Computed values

Pt3Cd [P4/mmm, no. 123] / r²SCAN / density: 18.00 g/cm³ / mean distance to the nearest neighbour: 2.807 Å / lattice constant a: 2.833 Å / lattice constant c: 8.019 Å / mean distance from the Cd site to its 12 nearest neighbours: 2.858 Å
Ag2AlInO4 [C2/m, no. 12] / r²SCAN / density: 6.810 g/cm³ / mean distance to the nearest neighbour: 2.003 Å / lattice constant a: 12.52 Å / lattice constant b: 3.063 Å / lattice constant c: 5.407 Å / β of the conventional cell: 97.45 °
Ba3CaP4As4 [Cm, no. 8] / PBEsol / density: 4.850 g/cm³ / mean distance to the nearest neighbour: 2.612 Å / lattice constant a: 9.709 Å / lattice constant b: 7.565 Å / lattice constant c: 9.026 Å / β of the conventional cell: 115.2 °
Sc2Co4BCSi2 [Amm2, no. 38] / r²SCAN / density: 5.937 g/cm³ / mean distance to the nearest neighbour: 2.183 Å / lattice constant a: 5.066 Å / lattice constant b: 5.063 Å / lattice constant c: 8.824 Å / mean distance from B to its 5 nearest neighbours: 2.079 Å